| formula | space group | system | theory | calculated E$_{gap}$ [eV] |
|---|---|---|---|---|
| Cs2Ge2O3 | R-3m | on the lattice of Cs2Sn2O3 | LDA | 0.37 |